Q: What does r²SCAN give for the (31-2) surface of Mn6AlGe (C2/m) (remark: on (31−2), next to Al and Mn)?
A: The r2SCAN final-state (FS) energy of H2 split into neighbouring adsorbates is -1.13 eV.

Q: What does r²SCAN+U+rVV10 give for Cs2NiO2 (I4/mmm, #139)?
A: The net spin moment is 0.00 μB/atom.

Task: estimate the r²SCAN result for Sm2RhGe3 (21-31) (P6/mmm, #191).
Answer: surface energy γ 1.23 J m-2

Task: estimate the r²SCAN+rVV10 result for C6H5O4N2F (P21/c, #14).
Answer: rigidity modulus 8 GPa and Young's modulus (Y) 21 GPa